Simulation summary

With transition-state theory on r2SCAN+rVV10, we obtain for the reaction C8H18O3P* → C8H17* + HO3P* at a full inhibitor layer of octylphosphonic acid (bound by OctPO3H2 → PC8H18O3* + ½ H2; 5.7 per nm²) on clean (0001) surface of ruthenium (1.57 nm² supercell) (remark: this method missed its lab check on layers' densities and losses; with estimated vibrations) a log10 of the forward pre-exponential factor (in s⁻¹) at 250 °C of 13.7 and a decadic logarithm of the rate constant for the forward step in s⁻¹ at 250 °C of -15.9. With transition-state theory on r2SCAN+rVV10, we obtain for the reaction C4H7O* → C3H7* + CO* at a full inhibitor layer of butanal (bound by butanal → C4H7O* + ½ H2; 5.4 per nm²) on clean (111) surface of platinum (1.67 nm² supercell) (remark: this method missed its lab check on layers' densities and losses; the reference surface relaxed to a lower form; with estimated vibrations) a log10 of the forward pre-exponential factor (in s⁻¹) at 250 °C of 13.4 and a decadic logarithm of the rate constant for the forward step in s⁻¹ at 250 °C of -2.1.